First-principles data

We ran PET-OMat-S (machine-learned potential) on Pb$_5$Se$_7$ [C2/m, monoclinic] and found that its formation energy is -0.30 eV per atom.
We ran r2SCAN+rVV10 on TaMoSSe$_3$ [P3m1, trigonal] and found that its volume is 20.7 Å³ per atom.